Computed values

According to r2SCAN, monoclinic TaNbV2O10 (Pm) ((100) in-plane biaxial strain of +2.4%) has an out-of-plane strain normal to (100) of -2.284 %.
According to PBE, YCu4Al8 (I4/mmm) (+2% biaxial strain in the (100) plane) (remark: doubtful) has an out-of-plane strain normal to (100) of -1.309 %.
At the PBEsol level, orthorhombic Fe3C (Pnma) ((100) in-plane biaxial strain of +1.5%) (remark: doubtful) shows an out-of-plane strain normal to (100) of -1.119 %.
According to PBEsol, tetragonal NiCuAl (I4mm) ((100) in-plane biaxial strain of +1%) (remark: doubtful) has an out-of-plane strain normal to (100) of -1.827 %.
At the PBEsol level, monoclinic SnGe2SiO8 (C2) ((100) in-plane biaxial strain of -3%) (remark: doubtful) shows an out-of-plane strain normal to (100) of 1.634 %.
At the PBEsol level, CoCu3Al3 (Imm2) (+1.5% biaxial strain in the (100) plane) (remark: doubtful) shows an out-of-plane strain normal to (100) of -1.451 %.
At the PBEsol level, chalcopyrite ZnSiAs2 ((100) in-plane biaxial strain of -2%) (remark: doubtful) shows an out-of-plane strain normal to (100) of 1.942 %.
At the PBE level, RbGa3 (I-4m2) (+2.4% biaxial strain in the (100) plane) shows an out-of-plane strain normal to (100) of -1.915 %.